Calculated properties

Li2CaSiO4 (space group I-42m); DFT (r2SCAN); clamped-ion permittivity ε∞ computed with the r2SCAN functional: 2.90
rubidium titanium oxide Rb2TiO3 (space group Cmcm); DFT (r2SCAN); clamped-ion permittivity ε∞ computed with the r2SCAN functional: 2.77